Calculated properties

| Formula | Symmetry | Case | Theory | Remark | Engineering shear strain at peak shear stress [%] |
|---|---|---|---|---|---|
| Fe | #229 | under (112)[11-1] shear, all other stress components relaxed | PBEsol | not checked against measurements; functionals differ widely for this metal; in PBEsol an instability sets in before the peak | 35 |
| WSe2 | #194 | 2H, (0001)[2-1-10] shear, all other stress components relaxed | r²SCAN+rVV10 | not checked against measurements | 7.0 |
| Co | P63/mmc | in shear on (11-20) along [0001], other stresses relaxed | RPBE | not checked against measurements; in PBEsol an instability sets in before the peak | 15 |
| NbAl3 | #139 | tI8 D0₂₂, shear loading on (010) toward [100], all other stresses relaxed | PBEsol | not checked against measurements | 26 |